At the r²SCAN, for one domain at 0 K level, Cs2Mo3O9(SeO3) (P63) shows a size of the longitudinal piezoelectric coefficient d along c of 14.2 pC/N.